1. LuScPd [C2/m]: DFT-r2SCAN formation energy from the elements -0.66 eV atom⁻¹
2. Zn15Hf16RuO48 [P1]: DFT-HSE06 formation energy from the elements -2.69 eV atom⁻¹
3. AcCoSi3 [I4mm, #107]: DFT-r2SCAN magnetization M 0.00 μB/atom
4. β-lead(II) oxide: G0W0 with spin-orbit coupling theoretical bandgap 3.08 eV [observed: band gap 2.8 eV (massicot (β), approximate value)]
5. Li2MgCl4 [Fd-3m]: DFT-r2SCAN theoretical bandgap 6.19 eV
6. Be2Si3CN4 [Cmc21, #36]: DFT-HSE06 V/N 8.7 Å3/atom
7. Hf3Pb2B4 [P-6m2, #187]: DFT-r2SCAN ρ 11.89 g/cm³, E_coh 6.18 eV atom⁻¹, DOS at the Fermi level 0.387 per eV per atom
8. OsSiTe [Pmn21]: r2SCAN+rVV10 magnetization M 0.00 μB/atom
9. ordered Hf0.5Ti0.5O2 [C2/c, #15]: DFT-r2SCAN depth of the in-gap state of the self-trapped hole 1.46 eV, self-trapping energy of the hole polaron 0.44 eV
10. TiPtSi [F-43m, #216], hydrogen in an interstitial position (H(i)): the study of a defect (r2SCAN+rVV10, against HSE06's band edges) ΔH_f of the defect at E_F = E_VBM + E_g/2 in its most favorable growth limit 1.81 eV
11. Ga2Ge2AsTe [R3m], neutral Ge vacancy, Ge-rich: r2SCAN+rVV10 formation energy 1.89 eV
12. CdAl2SiSb4 [I-42m, #121]: r2SCAN+rVV10 ρ 4.80 g/cm³, energy above the convex hull of competing phases 43 meV/atom, E_coh 3.20 eV atom⁻¹
13. Rb2CdO2 [Cm, #8], spin-restricted: DFT-r2SCAN formation energy from the elements -1.05 eV atom⁻¹
14. Sc2Hf8Sn2N9 [R-3m, #166]: DFT-r2SCAN formation energy from the elements -1.71 eV atom⁻¹
15. ScBr2 [P63/mmc]: r2SCAN+D4 formation energy from the elements -1.78 eV atom⁻¹
16. Zr4C3O [Pm-3m, #221]: DFT-r2SCAN weighted surface energy γ̄ (Wulff shape) 1.57 J/m², largest {hkl} Wulff area fraction 100 %, Wulff shape flatness 1, elongation of the equilibrium crystal shape 1, Wulff shape sphericity Ψ 0.81, energy of formation for a particle 5 nanometres in size -1.306 eV atom⁻¹
17. La2AlRuO6 [P21/c, #14], neutral oxygen vacancy defect (Vac(O)), O-rich limit: DFT-r2SCAN formation energy 4.84 eV
18. Mo2ReAl (221) surface [Fm-3m, #225]: DFT-r2SCAN vacuum work function 4.52 eV
19. PdPtAs4 [P21/c, #14]: r2SCAN+rVV10 formation energy from the elements -0.48 eV atom⁻¹
20. MoNi14Si [Pmmm, #47]: DFT-r2SCAN formation energy from the elements -0.04 eV atom⁻¹
21. LiAc2NbO6 [P21/c, #14]: DFT-HSE06 theoretical bandgap 5.06 eV
22. DyIn3O6 [I212121, #24]: DFT-r2SCAN formation energy from the elements -2.34 eV atom⁻¹
23. La2B4O9 [P-1, #2]: PBEsol, at the ground state's structure Ce(III) 5d level depth below E_C (est.) 0.84 eV
24. NaPbLaRh6B7N7Te12 [P3, #143]: r2SCAN+rVV10 formation energy from the elements -0.87 eV atom⁻¹